At the PET-OMat-S (machine-learned potential) level, AgCuIn2Se2S2 (#5) (m/n superlattice, m = 1, n = 1) shows a shear modulus (VRH average) of 18.10 GPa, an E_Hill of 48.76 GPa, a max. Γ phonon freq. (computed cell) of 281.3 1/cm, a Poisson's ratio (Voigt–Reuss–Hill average) of 0.347, a longitudinal sound velocity vl (polycrystalline) of 3.875 km s⁻¹ and an isotropic aggregate VS of 1.877 km s⁻¹. According to Stillinger-Weber (force field), Cd2ZnHgSe2Te2 (Pm) (1 + 1 superlattice) has a shear modulus (VRH average) of 23.54 GPa, an E_Hill of 61.36 GPa, a Poisson's ratio (Voigt–Reuss–Hill average) of 0.303, a longitudinal sound velocity vl (polycrystalline) of 3.609 km s⁻¹, an isotropic aggregate VS of 1.918 km s⁻¹ and an elastic-constant Debye temperature TD of 206.9 K. At the MEAM (force field) level, FeCo2Mn (P4/mmm) shows a shear modulus (VRH average) of 65.49 GPa, an E_Hill of 176.8 GPa, an elastic modulus C11 of 250.7 GPa, an elastic modulus C12 of 147.4 GPa, an elastic modulus C13 of 182.9 GPa and an elastic modulus C33 of 247.1 GPa. According to EAM (force field), intermetallic Mo4NiPtAg2 (#25) (m/n superlattice, m = 1, n = 1) has a shear modulus (VRH average) of 18.77 GPa and an E_Hill of 53.77 GPa.